Calculated properties

Within PBEsol, In₂Al₃GaAs₄Sb₂ in P1 (remark: doubtful: it relaxed to a cell whose proportions differ from the given one's by over 8%) is found to have a heat of formation of -0.24 eV atom⁻¹.